DFT results

According to BLYP, a two-dimensional structure of WSeTe (remark: doubtful) has an ionization energy of 5.1 eV.
At the HSE03 level, a two-dimensional structure of cuprous iodide (CuI) shows an ionization energy of 5.4 eV.
At the DFT (LDA) level, a two-dimensional structure of CdInAlS4 (bilayer, 0° twist, S atop S) (remark: doubtful) shows an ionization energy of 5.0 eV.
According to PBE+D3(BJ), a two-dimensional structure of WSSe (bilayer, parallel stacking, S over W) (remark: doubtful) has an ionization energy of 4.3 eV.
According to MS2, a two-dimensional structure of cadmium(II) chloride (CdCl2) has an ionization energy of 8.3 eV.
At the rev-vdW-DF2 level, a sheet of WS2 shows an ionization energy of 5.9 eV.
According to rev-vdW-DF2, a two-dimensional structure of molybdenum ditelluride (MoTe2) (bilayer, 180° twist, Te on top of Te) has an ionization energy of 5.1 eV.
According to DFT (LDA), a two-dimensional structure of BiSbSe2Te (bilayer, 0° twist, Se atop Se) has an ionization energy of 5.4 eV.
At the DFT (PBE) level, a two-dimensional structure of platinum(IV) oxide (PtO2) shows an ionization energy of 6.9 eV.
According to DFT (LDA), a two-dimensional structure of tungsten diselenide (WSe2) (bilayer, 0° twist, Se atop Se) has an ionization energy of 5.3 eV.
At the PBE+D3(BJ) level, a two-dimensional structure of tin(IV) sulfide (SnS2) (bilayer, 180° twist, S on top of S) shows an ionization energy of 6.7 eV.
At the PBE+D3(BJ) level, a two-dimensional structure of InGaSeTe (180°-twisted bilayer, Se-on-In stacking) (remark: doubtful) shows an ionization energy of 4.8 eV.
According to DFT (LDA), a sheet of BiSbSe3 has an ionization energy of 5.9 eV.
At the PBE+D3 level, a two-dimensional structure of SbGaSe2S (remark: doubtful) shows an ionization energy of 5.5 eV.
At the optB86b-vdW level, a two-dimensional structure of BiSbSeTe2 (remark: doubtful) shows an ionization energy of 5.2 eV.
According to r2SCAN+D3(BJ), a sheet of InS (two layers, turned 180°, S over a hollow) has an ionization energy of 6.3 eV.
At the DFT (LDA) level, a two-dimensional structure of Al2TeSe (remark: doubtful) shows an ionization energy of 5.2 eV.
At the DFT (r2SCAN) level, a two-dimensional structure of molybdenum(IV) sulfide (MoS2) (bilayer, 180° twist, S on top of S) shows an ionization energy of 5.9 eV.
At the PBEsol+D3 level, a two-dimensional structure of InGaTe2 (bilayer, 180° twist, Te on top of Te) (remark: doubtful) shows an ionization energy of 5.2 eV.
At the r2SCAN+rVV10 level, a sheet of Ge2SbScSe5 (remark: doubtful) shows an ionization energy of 5.0 eV.
At the LAK level, a sheet of GeBi2SeTe3 (remark: doubtful) shows an ionization energy of 4.6 eV.
At the revPBE+D3(BJ) level, a sheet of Bi2SeTe2 (two layers, parallel, Te over Se) (remark: doubtful) shows an ionization energy of 5.5 eV.
At the PBE+D3(BJ) level, a two-dimensional structure of BiAsSe2Te (remark: doubtful) shows an ionization energy of 5.7 eV.
According to vdW-DF, a two-dimensional structure of MoSeTe (bilayer, parallel stacking, Te over Mo) (remark: doubtful) has an ionization energy of 5.7 eV.
According to DFT (LDA), a two-dimensional structure of AsSbSe2Te (bilayer, 0° twist, Se atop Se) (remark: doubtful) has an ionization energy of 5.4 eV.
At the PBE+D4 level, a sheet of InSe (two layers, turned 180°, Se over a hollow) shows an ionization energy of 5.6 eV.
At the SCAN level, a two-dimensional structure of zirconium(IV) sulfide (ZrS2) (bilayer, parallel stacking, S over Zr) shows an ionization energy of 6.7 eV.
According to MS2, a two-dimensional structure of NiClBr (180°-twisted bilayer, Cl-on-Ni stacking) (remark: doubtful) has an ionization energy of 6.1 eV.
At the DFT (LDA) level, a two-dimensional structure of Ga2SeS (two monolayers stacked with a 180° twist, sulfur over hollow sites) (remark: doubtful) shows an ionization energy of 5.4 eV.
According to PBE+D3(BJ), a sheet of Sb2Te3 (two layers, parallel, Te over Te) has an ionization energy of 4.7 eV.
At the SCAN level, a two-dimensional structure of gallium(II) sulfide (GaS) (bilayer, parallel stacking, S over Ga) shows an ionization energy of 6.2 eV.
At the HSE06@PBE level, a sheet of PtSe2 (two layers, parallel, Se over Se) shows an ionization energy of 5.7 eV.